Within revTPSS, B1 RbBr is found to have a CBM effective mass of 0.40 m_e.
Within DFT-PBE, Sr2CaMoO6 (strontium calcium molybdenum oxide) (space group Fm-3m) (at 8 GPa) (remark: doubtful) is found to have a hole effective mass mh* harmonically averaged over directions of 1.509 m_e.